DFT results

## hexagonal NiMg2, (10-11) slab, no spin
r2SCAN results
specific surface energy: 1.2 J/m²

## RuThTe (P4/nmm, #129), (100) slab
r2SCAN+rVV10 results
remark: perhaps lowered by a distortion
specific surface energy: 0.3 J/m²

## ZnNi2Mg3La3 (P-62m, #189), (11-21) slab, no spin
r2SCAN results
specific surface energy: 0.9 J/m²

## tetragonal BaNi2As2 (I4/mmm), (101) surface, no spin
PBE results
specific surface energy: 0.6 J/m²

## SnV3CsSb4 (P6/mmm, #191), (0001) slab
r2SCAN+rVV10 results
specific surface energy: 0.3 J/m²

## TlAuAc (F-43m, #216), (100) slab
r2SCAN results
specific surface energy: 0.8 J/m²

## NiLa4N (Cmcm, #63), (001) slab, no spin
r2SCAN results
specific surface energy: 0.8 J/m²

## α-PbO2-type MgF2, (110) slab
r2SCAN results
specific surface energy: 0.8 J/m²

## AgO (Fm-3m), (111) surface, another cut
r2SCAN results
remark: perhaps lowered by a distortion
specific surface energy: 1.4 J/m²

## Rh2Y (Fd-3m, #227), (311) slab
PBE results
specific surface energy: 1.8 J/m²

## Nb3P4S3 (Im-3m, #229), (110) slab
r2SCAN results
specific surface energy: 0.7 J/m²

## orthorhombic CaZrO3 (Pnma), (010) surface
r2SCAN+rVV10 results
specific surface energy: 1.5 J/m²

## AcNiGe2 (Pmmn), (101) surface, no spin
r2SCAN results
specific surface energy: 1.1 J/m²

## Cu5Cs3O4 (C2/m, #12), (001) slab
r2SCAN+rVV10 results
specific surface energy: 0.3 J/m²

## HfCu2As2 (P-3m1), (01-12) surface
r2SCAN+rVV10 results
specific surface energy: 0.9 J/m²

## Be4BaSi3 (P4/mmm, #123), (101) slab, another cut
r2SCAN results
specific surface energy: 0.9 J/m²

## Sc3ZnO (Pm-3m), (110) surface
r2SCAN results
specific surface energy: 1.7 J/m²

## Mo3S6Br2 (Amm2, #38), (100) slab, another cut
r2SCAN+D4 results
specific surface energy: 0.1 J/m²

## PaTh3 (Pm-3m, #221), (211) slab
PBE results
specific surface energy: 1.3 J/m²

## ZnKSb (P6_3/mmc, #194), (11-21) slab
PBE results
specific surface energy: 0.4 J/m²

## Bi3LaBa5 (Fmmm, #69), (001) slab
PBE results
specific surface energy: 0.3 J/m²

## GaLa3 (Pm-3m, #221), (111) slab
PBE results
specific surface energy: 0.7 J/m²

## rock-salt ScC (Fm-3m), (311) surface, another cut
PBE results
specific surface energy: 0.8 J/m²

## CaThAsI3 (P21/m), (101) surface
r2SCAN+rVV10 results
specific surface energy: 0.2 J/m²